Compound; System; Method; Remark; Initial-state Zn 1s binding energy relative to the average for zinc in the defect-free film [eV]; Defect-induced initial-state shift in the Zn 1s binding energy of the same atom [eV]
non-crystalline In–Ga–Zn oxide with [In]:[Ga]:[Zn] = 5:1:6; "Zn atom (bonded to 4 O; 3.61 Å from the defect) at an O vacancy (charge +2; the missing O was bonded to 2 In and 2 Zn; nearest metals In at 2.5 Å, Zn at 2.6 Å, Zn at 2.6 Å, Zn at 2.6 Å and In at 2.7 Å)"; r²SCAN; "not checked against measurements; a learned potential made the glass; without the cell's charged background, about 0.2 eV higher per unit of positive charge; with the core hole its sign may differ"; -0.01; 0.16
amorphous In-Ga-Zn oxide (In:Ga:Zn = 1:1:2); "Zn atom (neighbours O at 2.02, 2.10, 2.15 and 2.27 Å; H at 1.69 Å; nearest metal In at 3.01 Å; 1.69 Å from the defect) at an O vacancy holding two H (charge 0; as two H on metals; the missing O was bonded to 1 In and 3 Zn; nearest metals Zn at 1.8 Å, In at 2.1 Å, Zn at 2.1 Å, Zn at 2.6 Å and Zn at 3.5 Å)"; r²SCAN; "not checked against measurements; a learned potential made the glass; with the core hole its sign may differ"; 0.45; 0.38
non-crystalline In–Ga–Zn oxide with [In]:[Ga]:[Zn] = 2:1:3; "Zn atom (bonded to 4 O; 2.99 Å from the defect) at an O vacancy holding two H (charge +2; as one H on metal and a hydroxyl; the missing O was bonded to 1 In and 3 Zn; nearest metals Zn at 1.7 Å, Zn at 2.2 Å, Zn at 2.2 Å, In at 2.5 Å and Zn at 3.0 Å)"; r²SCAN; "not checked against measurements; a learned potential made the glass; without the cell's charged background, about 0.2 eV higher per unit of positive charge; with the core hole its sign may differ"; -0.13; -0.07
low-density amorphous InGaZnO4 (5.24 g/cm³); "Zn atom (bonded to 4 O; 3.89 Å from the defect) at an O vacancy holding one H (charge -1; as H on metal; the missing O was bonded to 1 Ga and 2 Zn; nearest metals Zn at 1.6 Å, Ga at 1.7 Å, Zn at 2.1 Å, Zn at 2.8 Å and Zn at 3.7 Å)"; r²SCAN; "not checked against measurements; a learned potential made the glass; it may ionize in a larger cell; metals trap two of the electrons, and in HSE06 such forms are almost never as stable as charge +1; without the cell's charged background, about 0.2 eV higher per unit of positive charge; with the core hole its sign may differ"; -0.27; -0.13
non-crystalline In–Ga–Zn oxide with [In]:[Ga]:[Zn] = 3:1:2; "Zn atom (bonded to 5 O; 3.50 Å from the defect) at an O vacancy holding one H (charge +1; as H on metal; the missing O was bonded to 2 In and 1 Ga; nearest metals In at 2.0 Å, In at 2.4 Å, Ga at 2.4 Å, Ga at 3.2 Å and Zn at 3.5 Å)"; r²SCAN; "not checked against measurements; a learned potential made the glass; without the cell's charged background, about 0.2 eV higher per unit of positive charge; with the core hole its sign may differ"; -0.06; 0.05
amorphous gallium-zinc oxide (1:5 Ga:Zn); "Zn atom (bonded to 3 O; to 4 O without the defect; 2.42 Å from the defect) at an O vacancy (charge +2; the missing O was bonded to 1 Ga and 3 Zn; nearest metals Zn at 2.3 Å, Zn at 2.4 Å, Ga at 2.7 Å, Zn at 2.7 Å and Zn at 3.2 Å)"; r²SCAN; "not checked against measurements; a learned potential made the glass; without the cell's charged background, about 0.2 eV higher per unit of positive charge; with the core hole its sign may differ"; 0.96; 0.36
amorphous indium-zinc oxide (1:3 In:Zn); "Zn atom (bonded to 4 O; 3.47 Å from the defect) at an O vacancy (charge +2; the missing O was bonded to 2 In and 2 Zn; nearest metals In at 1.6 Å, Zn at 2.8 Å, In at 2.8 Å, Zn at 3.2 Å and Zn at 3.2 Å)"; r²SCAN; "not checked against measurements; a learned potential made the glass; includes a lasting rearrangement of the glass; without the cell's charged background, about 0.2 eV higher per unit of positive charge; with the core hole its sign may differ"; -0.30; -0.23
amorphous indium-zinc oxide (1:1 In:Zn); "Zn atom (bonded to 4 O; 3.77 Å from the defect) at an O vacancy holding one H (charge +1; as H on metal; the missing O was bonded to 1 In and 3 Zn; nearest metals Zn at 1.9 Å, In at 1.9 Å, Zn at 2.1 Å, Zn at 2.6 Å and Zn at 3.3 Å)"; r²SCAN; "not checked against measurements; a learned potential made the glass; without the cell's charged background, about 0.2 eV higher per unit of positive charge; with the core hole its sign may differ"; -0.15; 0.04
amorphous In-Ga-Zn oxide (In:Ga:Zn = 1:3:6); "Zn atom (bonded to 4 O; 3.80 Å from the defect) at interstitial H (charge +1; as a hydroxyl; nearest metals Zn at 2.2 Å, Zn at 2.4 Å, Zn at 2.4 Å, Ga at 2.6 Å and Zn at 2.8 Å)"; r²SCAN; "not checked against measurements; a learned potential made the glass; includes a lasting rearrangement of the glass; without the cell's charged background, about 0.2 eV higher per unit of positive charge; with the core hole its sign may differ"; -0.73; 0.00
non-crystalline In–Ga–Zn oxide with [In]:[Ga]:[Zn] = 2:1:1; "Zn atom (bonded to 4 O; 3.74 Å from the defect) at an O vacancy holding two H (charge +2; as one H on metal and a hydroxyl; the missing O was bonded to 1 In, 1 Ga and 1 Zn; nearest metals Ga at 1.8 Å, Zn at 2.1 Å, In at 2.1 Å, Ga at 3.0 Å and Zn at 3.6 Å)"; r²SCAN; "not checked against measurements; a learned potential made the glass; includes a lasting rearrangement of the glass; without the cell's charged background, about 0.2 eV higher per unit of positive charge; with the core hole its sign may differ"; -0.12; 0.05
non-crystalline In–Ga–Zn oxide with [In]:[Ga]:[Zn] = 1:4:1; "Zn atom (bonded to 5 O; 3.76 Å from the defect) at an O vacancy (charge 0; the missing O was bonded to 1 In and 2 Ga; nearest metals Ga at 1.6 Å, Ga at 1.7 Å, In at 2.0 Å, Ga at 3.0 Å and Ga at 3.3 Å)"; r²SCAN; "not checked against measurements; a learned potential made the glass; with the core hole its sign may differ"; 0.69; 0.06
non-crystalline In–Ga–Zn oxide with [In]:[Ga]:[Zn] = 1:1:4; "Zn atom (bonded to 5 O; 3.07 Å from the defect) at an O vacancy (charge +2; the missing O was bonded to 1 In and 3 Zn; nearest metals Zn at 2.4 Å, Zn at 2.4 Å, Zn at 2.4 Å, In at 2.6 Å and Zn at 3.1 Å)"; r²SCAN; "not checked against measurements; a learned potential made the glass; includes a lasting rearrangement of the glass; without the cell's charged background, about 0.2 eV higher per unit of positive charge; with the core hole its sign may differ"; 0.31; 0.01
amorphous In-Zn oxide (In:Zn = 1:5); "Zn atom (with a share of the trapped electrons; neighbours O at 1.98, 1.99 and 2.00 Å; nearest metal In at 2.60 Å; 2.25 Å from the defect) at interstitial H (charge -1; as a hydroxyl; nearest metals Zn at 2.3 Å, Zn at 2.3 Å, Zn at 2.6 Å, Zn at 2.7 Å and Zn at 2.9 Å)"; r²SCAN; "not checked against measurements; a learned potential made the glass; it may ionize in a larger cell; metals trap two of the electrons, and in HSE06 such forms are almost never as stable as charge +1; without the cell's charged background, about 0.2 eV higher per unit of positive charge; with the core hole its sign may differ"; 0.48; 0.73
amorphous indium-zinc oxide (1:2 In:Zn); "Zn atom (bonded to 4 O; 3.57 Å from the defect) at an O vacancy holding one H (charge +1; as H on metal; the missing O was bonded to 3 In and 1 Zn; nearest metals Zn at 2.1 Å, In at 2.1 Å, In at 2.6 Å, In at 3.1 Å and In at 3.2 Å)"; r²SCAN; "not checked against measurements; a learned potential made the glass; without the cell's charged background, about 0.2 eV higher per unit of positive charge; with the core hole its sign may differ"; -0.21; -0.04